First-principles data

* fcc Cu Σ3(111)[11̄0] symmetrical tilt grain boundary with Br solute, area per solute atom of 0.66 nm²: r2SCAN (remark: not checked against measurements) surface segregation energy from a substitutional site in bulk Cu, solute left at its as-cleaved site (negative if bound) -3.54 eV
* Ti at the coincidence interface of Cu(111) with two sheets of 2H-MoS2, area per solute 1.04 nm², supercell with 19:12 surface cells, rotation angle 6.6°, in-plane strains in MoS₂ of -0.2% and -0.2%: r²SCAN+rVV10 (remark: not checked against measurements; an idealized interface, with no sites tried inside the MoS2; includes a transfer of charge that parted faces wouldn't have) free-surface segregation energy of a solute from a substitutional site in bulk Cu to the MoS₂ fracture surface (negative if bound) 2.40 eV